Simulation summary

the aqueous cleavage of the B-O bond of B(OH)2-OSi(OH)3 (a cluster model of borosilicate glass) by acid hydrolysis with H3O⁺, 1 further explicit water, etchant at 1 mol/L, associative path; ωB97M-V/C-PCM//B3LYP-D4 (remark: this method missed its lab check; with so few waters the separated reactants lie too high, so the etchant seems too reactive); ΔG‡ at 25 °C (maximum rise in G from the reactants or any prior minimum): 69.2 kJ mol⁻¹; common logarithm of the transition-state theory (TST) rate per bond per second in 1 molar etchant at 25 °C: 0.7
the aqueous cleavage of the Si-N bond of Si(NH2)2-NH in the ring Si(NH2)2NH(SiH2NH)2 (a cluster model of silicon nitride) by HF with H3O⁺, 3 further explicit waters, etchant at 1 mol/L, its parts already together, an alternative to the lowest path found, associative path; LC-ωPBE-D3(BJ)/SMD//B3LYP-D4 (remark: this method missed its lab check; ωB97M-V's Si-N barriers are far below those from measured etch rates); ΔG‡ at 25 °C (maximum rise in G from the reactants or any prior minimum): 36.7 kJ mol⁻¹
the aqueous cleavage of the In-P bond of In(OH)2(H2O)-PH2 (a cluster model of InP) by OH⁻, 3 further explicit waters, etchant at 1 mol/L, hydrolysis; DLPNO-CCSD(T)/CBS//B3LYP-D4 plus ωB97M-V/SMD solvation (remark: this method missed its lab check; the metal has fewer neighbors than in many solids, so may react far more easily than its film; the metal may hold too few waters; ωB97M-V's barriers on metals are below measured ones); ΔG‡ at 25 °C (maximum rise in G from the reactants or any prior minimum): 116.8 kJ mol⁻¹; common logarithm of the transition-state theory (TST) rate per bond per second in 1 molar etchant at 25 °C: -7.7
aqueous cleavage of the Si-O bond of Si(OH)3-OAl(OH)3⁻ (a cluster model of a silicate of Al) by water, 3 further explicit waters, in pure water, associative path; PBE0-D3(BJ)/SMD//B3LYP-D4 (remark: this method missed its lab check; the metal has fewer neighbors than in many solids, so may react far more easily than its film; the metal may hold too few waters; forms with a further bridge, which can be much lower, were left out); ΔG‡ at 25 °C (maximum rise in G from the reactants or any prior minimum): 109.7 kJ mol⁻¹; log10(k_Eyring/s⁻¹) per bond at 25 °C in pure water: -6.4
aqueous Ge-H bond breaking on germanium (GeH(GeH3)(OH)-H cluster) with HF as the etching species, 3 further explicit waters, etchant at 1 mol/L, direct path with no adduct; PBE0-D3(BJ)/SMD//B3LYP-D4 (remark: this method missed its lab check; ωB97M-V's barriers for Ge and SiGe are far above those from measured etch rates); ΔG‡ at 25 °C (maximum rise in G from the reactants or any prior minimum): 116.6 kJ mol⁻¹; common logarithm of the transition-state theory (TST) rate per bond per second in 1 molar etchant at 25 °C: -7.6
aqueous wet-etch step in which two HF together break the Ge-Si bond of the SiGe model GeH2(SiH3)-SiH3, 3 further explicit waters, etchant at 1 mol/L, its parts already together, direct path with no adduct; r2SCAN-D4/SMD//B3LYP-D4 (remark: this method missed its lab check; ωB97M-V's barriers for Ge and SiGe are far above those from measured etch rates); ΔG‡ at 25 °C (maximum rise in G from the reactants or any prior minimum): 171.8 kJ mol⁻¹; log10(k_Eyring/s⁻¹) per bond at 25 °C with 1 mol/L pre-associated etchant: -17.3
aqueous-phase reaction in which H2O2 oxidizes the Si-H bond of a Si(GeH3)2(SiH3)-H cluster used to model SiGe, 3 further explicit waters, etchant at 1 mol/L, multistep oxidation; ωB97M-V/SMD//B3LYP-D4 (remark: this method missed its lab check); ΔG‡ at 25 °C (maximum rise in G from the reactants or any prior minimum): 144.3 kJ mol⁻¹; common logarithm of the transition-state theory (TST) rate per bond per second in 1 molar etchant at 25 °C: -12.5; log_10 of the second-order transition-state theory rate constant per bond in M⁻¹ s⁻¹ (25 °C, dilute limit): -12.5
the aqueous cleavage of the Sn-O bond of Sn(OH)3-OSi(OH)3 (a cluster model of a silicate of Sn) by HF with H3O⁺, 3 further explicit waters, etchant at 1 mol/L, its parts already together, a path on which the metal first binds the new group; r2SCAN-D4/SMD//B3LYP-D4 (remark: this method missed its lab check; the metal has fewer neighbors than in many solids, so may react far more easily than its film; the metal may hold too few waters; ωB97M-V's barriers on metals are below measured ones; forms with a further bridge, which can be much lower, were left out); ΔG‡ at 25 °C (maximum rise in G from the reactants or any prior minimum): 66.2 kJ mol⁻¹; log10(k_Eyring/s⁻¹) per bond at 25 °C with 1 mol/L pre-associated etchant: 1.2